Simulation summary

| compound | space group | case | theory | remark | result |
|---|---|---|---|---|---|
| cubic Cu (copper) | Fm-3m, cubic | C-O interstitial pair, supercell with 108 lattice sites | RPBE on rescaled r2SCAN geometries | not checked against measurements | binding energy of the lowest-energy configuration found (positive = attractive) 0.114 eV |
| one Ga atom on free-standing graphene with a Stone-Wales defect | - | - | HSE06+rVV10 on r2SCAN+rVV10 geometries | the same calculation in r2SCAN+rVV10 missed its lab check | binding strength at the deepest site, measured from the isolated atom (positive if bound) 1.65 eV; relative energy of the permeation transition state (reference: isolated atom) 3.83 eV; ΔE_min (ref. adatom on pristine sheet) -0.66 eV; transition-state energy for passing through the sheet, relative to an adatom on the pristine sheet 4.82 eV |
| cubic Ag (metallic silver) | Fm-3m, cubic | pair of substitutional In and Pt atoms on the Ag sublattice, 108-site cell, d_pair = 4.14 Å, site-to-site distance 4.11 Å, 4 host neighbors in common | RPBE on rescaled r2SCAN geometries | the same calculation in r2SCAN missed its lab check on indium's pairs in Cu and Ag; may not be converged with the k-mesh | binding energy E_b (positive values indicate an attractive interaction) -0.039 eV |
| one Sr atom on free-standing pristine monolayer 1T-PtS2 | - | - | r2SCAN+rVV10 | this method missed its lab check | binding strength at the deepest site, measured from the isolated atom (positive if bound) 3.20 eV; relative energy of the permeation transition state (reference: isolated atom) 0.83 eV; energy relative to bulk Sr at its deepest site -1.22 eV; transition-state energy of through-layer migration, bulk strontium as reference 2.81 eV |
| one Cu atom adsorbed on 4% biaxially tensile-strained free-standing pristine monolayer h-BN | - | - | RPBE on r2SCAN+rVV10 geometries | the same calculation in r2SCAN+rVV10 missed its lab check | binding strength at the deepest site, measured from the isolated atom (positive if bound) -0.04 eV; relative energy of the permeation transition state (reference: isolated atom) 5.59 eV |
| single Bi atom on freestanding monolayer 1H-MoSe2 with a V_Mo defect | - | - | rev-vdW-DF2 on r2SCAN+rVV10 geometries | the same calculation in r2SCAN+rVV10 missed its lab check | binding strength at the deepest site, measured from the isolated atom (positive if bound) 3.62 eV; relative energy of the permeation transition state (reference: isolated atom) -1.36 eV; ΔE_min (ref. adatom on pristine sheet) -3.23 eV; transition-state energy for passing through the sheet, relative to an adatom on the pristine sheet -0.96 eV |
| one Ti atom on a substrate-free 1T-TiS2 single layer with an isolated S vacancy in the upper atomic plane of S | - | - | RPBE on r2SCAN+rVV10 geometries | the same calculation in r2SCAN+rVV10 missed its lab check; a lower state that displaces an atom of the sheet isn't counted | binding strength at the deepest site, measured from the isolated atom (positive if bound) 4.87 eV; ΔE_min (ref. adatom on pristine sheet) 0.46 eV |
| Na atom adsorbed on free-standing graphene containing a divacancy with 4 N-for-C substitutions around its edge | - | - | RPBE on r2SCAN+rVV10 geometries | the same calculation in r2SCAN+rVV10 missed its lab check | binding strength at the deepest site, measured from the isolated atom (positive if bound) 2.88 eV; relative energy of the permeation transition state (reference: isolated atom) -1.77 eV; ΔE_min (ref. adatom on pristine sheet) -2.44 eV; transition-state energy for passing through the sheet, relative to an adatom on the pristine sheet -1.33 eV |
| one V atom on free-standing monolayer 1T-HfS2 with one S vacancy in the upper face | - | - | HSE06+rVV10 on r2SCAN+rVV10 geometries | the same calculation in r2SCAN+rVV10 missed its lab check | binding strength at the deepest site, measured from the isolated atom (positive if bound) 3.29 eV; relative energy of the permeation transition state (reference: isolated atom) -1.06 eV; ΔE_min (ref. adatom on pristine sheet) -0.32 eV; transition-state energy for passing through the sheet, relative to an adatom on the pristine sheet 1.90 eV |
| Sb single atom + V_S(top) in free-standing 1H-WS2 monolayer | - | - | r2SCAN+rVV10 | this method missed its lab check | binding strength at the deepest site, measured from the isolated atom (positive if bound) 3.00 eV; relative energy of the permeation transition state (reference: isolated atom) 4.96 eV; energy relative to bulk Sb at its deepest site -0.21 eV; transition-state energy of through-layer migration, bulk antimony as reference 7.75 eV; ΔE_min (ref. adatom on pristine sheet) -2.76 eV; transition-state energy for passing through the sheet, relative to an adatom on the pristine sheet 5.20 eV |
| one Na atom on free-standing monolayer 1H-MoTe2 with one Te vacancy in the upper face | - | - | HSE06+rVV10 on r2SCAN+rVV10 geometries | the same calculation in r2SCAN+rVV10 missed its lab check | binding strength at the deepest site, measured from the isolated atom (positive if bound) 2.52 eV; relative energy of the permeation transition state (reference: isolated atom) 1.11 eV; ΔE_min (ref. adatom on pristine sheet) -1.35 eV; transition-state energy for passing through the sheet, relative to an adatom on the pristine sheet 2.28 eV |
| one Ag atom on suspended single-layer 1H-MoSe2 with two vertically aligned Se vacancies, one per face | - | - | rev-vdW-DF2 on r2SCAN+rVV10 geometries | the same calculation in r2SCAN+rVV10 missed its lab check | binding strength at the deepest site, measured from the isolated atom (positive if bound) 2.09 eV; relative energy of the permeation transition state (reference: isolated atom) 0.66 eV; ΔE_min (ref. adatom on pristine sheet) -1.39 eV; transition-state energy for passing through the sheet, relative to an adatom on the pristine sheet 1.36 eV |
| one Ni atom on free-standing monolayer h-BN with a 21.8° tilt boundary of pentagons and heptagons, with B-B bonds | - | - | rev-vdW-DF2 on r2SCAN+rVV10 geometries | the same calculation in r2SCAN+rVV10 missed its lab check | binding strength at the deepest site, measured from the isolated atom (positive if bound) 1.96 eV; relative energy of the permeation transition state (reference: isolated atom) -0.33 eV; ΔE_min (ref. adatom on pristine sheet) -0.85 eV; transition-state energy for passing through the sheet, relative to an adatom on the pristine sheet 0.78 eV |
| one Br atom on free-standing monolayer h-BN with a divacancy | - | - | r2SCAN+rVV10 | barely checked against measurements | energy released on binding the free atom at its most stable site 3.75 eV; energy relative to ½ Br2 (at its deepest site) -2.60 eV; energy relative to an adatom on the pristine sheet (at its deepest site) -3.23 eV |
| one Sb atom on free-standing monolayer h-BN with a six-atom hole (one ring) | - | - | rev-vdW-DF2 on r2SCAN+rVV10 geometries | the same calculation in r2SCAN+rVV10 missed its lab check | binding strength at the deepest site, measured from the isolated atom (positive if bound) 5.02 eV; ΔE_min (ref. adatom on pristine sheet) -4.85 eV |
| single Ti atom on S-deficient freestanding monolayer 1T-HfS2, with a closest pair of S atoms removed from the top and bottom surfaces | - | - | HSE06+rVV10 on r2SCAN+rVV10 geometries | the same calculation in r2SCAN+rVV10 missed its lab check | binding strength at the deepest site, measured from the isolated atom (positive if bound) 4.49 eV; ΔE_min (ref. adatom on pristine sheet) -0.70 eV |
| Cu atom adsorbed on free-standing graphene containing a divacancy with 4 O-for-C substitutions around its edge | - | - | RPBE on r2SCAN+rVV10 geometries | the same calculation in r2SCAN+rVV10 missed its lab check | binding strength at the deepest site, measured from the isolated atom (positive if bound) 0.26 eV; relative energy of the permeation transition state (reference: isolated atom) 0.35 eV; ΔE_min (ref. adatom on pristine sheet) -0.37 eV; transition-state energy for passing through the sheet, relative to an adatom on the pristine sheet 0.24 eV |
| one Rh atom on free-standing pristine graphene, at 6% biaxial tension | - | - | RPBE on r2SCAN+rVV10 geometries | the same calculation in r2SCAN+rVV10 missed its lab check | binding strength at the deepest site, measured from the isolated atom (positive if bound) 1.53 eV; relative energy of the permeation transition state (reference: isolated atom) 2.93 eV |
| cubic Al (aluminium) | Fm-3m, cubic | Ru-F complex (substitutional Ru and off-center substitutional F on two Al sites), supercell of 108 sites, pair distance 3.37 Å, ideal sites 3.99 Å apart, 2 shared host neighbours, F with 3 neighbouring Al | PBEsol on rescaled r2SCAN geometries | the same calculation in r2SCAN missed its lab check on indium's pairs in Cu and Ag; takes r2SCAN's k-mesh correction, which is too large for this functional; may include binding to the vacancy beside F; may not be converged with the k-mesh | binding energy E_b (positive values indicate an attractive interaction) 0.195 eV |
| one Au atom on a free-standing pristine WS2 monolayer with the trigonal prismatic 1H structure | - | - | r2SCAN+rVV10 | this method missed its lab check | binding strength at the deepest site, measured from the isolated atom (positive if bound) 0.97 eV; relative energy of the permeation transition state (reference: isolated atom) 6.18 eV; energy relative to bulk Au at its deepest site 2.85 eV; transition-state energy of through-layer migration, bulk gold as reference 9.99 eV |
| single Cd atom on free-standing pristine h-BN monolayer | - | - | HSE06+rVV10 on r2SCAN+rVV10 geometries | the same calculation in r2SCAN+rVV10 missed its lab check | binding strength at the deepest site, measured from the isolated atom (positive if bound) 0.16 eV; relative energy of the permeation transition state (reference: isolated atom) 10.74 eV |
| one K atom on suspended single-layer 1H-MoTe2 with two vertically aligned Te vacancies, one per face | - | - | RPBE on r2SCAN+rVV10 geometries | the same calculation in r2SCAN+rVV10 missed its lab check | binding strength at the deepest site, measured from the isolated atom (positive if bound) 1.74 eV; ΔE_min (ref. adatom on pristine sheet) -0.92 eV |
| one Ta atom on free-standing monolayer 1H-MoSe2 with one Mo vacancy | - | - | RPBE on r2SCAN+rVV10 geometries | the same calculation in r2SCAN+rVV10 missed its lab check | binding strength at the deepest site, measured from the isolated atom (positive if bound) 13.34 eV; ΔE_min (ref. adatom on pristine sheet) -11.63 eV |
| one Au adatom on unsupported graphene with one missing C atom, under 4% biaxial tension | - | - | rev-vdW-DF2 on r2SCAN+rVV10 geometries | the same calculation in r2SCAN+rVV10 missed its lab check | binding strength at the deepest site, measured from the isolated atom (positive if bound) 3.60 eV; relative energy of the permeation transition state (reference: isolated atom) -2.25 eV; ΔE_min (ref. adatom on pristine sheet) -3.15 eV; transition-state energy for passing through the sheet, relative to an adatom on the pristine sheet -1.80 eV |
| individual P atom on a suspended single-layer h-BN membrane with an isolated boron monovacancy | - | - | rev-vdW-DF2 on r2SCAN+rVV10 geometries | barely checked against measurements | energy released on binding the free atom at its most stable site 10.77 eV; energy relative to an adatom on the pristine sheet (at its deepest site) -10.61 eV |
| single Bi atom on S-deficient freestanding monolayer 1T-TiS2, with a closest pair of S atoms removed from the top and bottom surfaces | - | - | rev-vdW-DF2 on r2SCAN+rVV10 geometries | the same calculation in r2SCAN+rVV10 missed its lab check; the empty opening is metastable | binding strength at the deepest site, measured from the isolated atom (positive if bound) 2.31 eV; relative energy of the permeation transition state (reference: isolated atom) -0.92 eV; ΔE_min (ref. adatom on pristine sheet) -0.55 eV; transition-state energy for passing through the sheet, relative to an adatom on the pristine sheet 0.83 eV |
| Cu single atom + V_Se(top) in free-standing 1H-WSe2 monolayer | - | - | rev-vdW-DF2 on r2SCAN+rVV10 geometries | the same calculation in r2SCAN+rVV10 missed its lab check | binding strength at the deepest site, measured from the isolated atom (positive if bound) 2.82 eV; ΔE_min (ref. adatom on pristine sheet) -1.83 eV |
| one Cu atom on free-standing monolayer 1H-MoTe2 with one Mo vacancy | - | - | rev-vdW-DF2 on r2SCAN+rVV10 geometries | the same calculation in r2SCAN+rVV10 missed its lab check | binding strength at the deepest site, measured from the isolated atom (positive if bound) 4.11 eV; ΔE_min (ref. adatom on pristine sheet) -2.80 eV |
| single Pt atom on freestanding pristine graphene | - | - | r2SCAN+rVV10 | this method missed its lab check | binding strength at the deepest site, measured from the isolated atom (positive if bound) 1.75 eV; relative energy of the permeation transition state (reference: isolated atom) 7.37 eV; energy relative to bulk Pt at its deepest site 4.36 eV; transition-state energy of through-layer migration, bulk platinum as reference 13.48 eV |
| Ir atom adsorbed on free-standing graphene containing a divacancy with 4 N-for-C substitutions around its edge | - | - | HSE06+rVV10 on r2SCAN+rVV10 geometries | the same calculation in r2SCAN+rVV10 missed its lab check | binding strength at the deepest site, measured from the isolated atom (positive if bound) 8.49 eV; ΔE_min (ref. adatom on pristine sheet) -7.32 eV |
| Ag atom adsorbed on free-standing graphene containing a divacancy with 4 N-for-C substitutions around its edge | - | - | RPBE on r2SCAN+rVV10 geometries | the same calculation in r2SCAN+rVV10 missed its lab check | binding strength at the deepest site, measured from the isolated atom (positive if bound) 0.92 eV; relative energy of the permeation transition state (reference: isolated atom) -0.94 eV; ΔE_min (ref. adatom on pristine sheet) -1.16 eV; transition-state energy for passing through the sheet, relative to an adatom on the pristine sheet -1.18 eV |
| one Mn atom on a free-standing pristine MoTe2 monolayer with the trigonal prismatic 1H structure | - | - | r2SCAN+rVV10 | this method missed its lab check | binding strength at the deepest site, measured from the isolated atom (positive if bound) 2.43 eV; relative energy of the permeation transition state (reference: isolated atom) 0.18 eV; energy relative to bulk Mn at its deepest site 1.02 eV; transition-state energy of through-layer migration, bulk manganese as reference 3.63 eV |